Simulation summary

1. Cs₂MnInCl₆ (cesium manganese indium chloride) (space group No. 166): HSE06 hybrid DFT largest unsigned sphere-projected magnetic moment among manganese sites 4.38 μ_B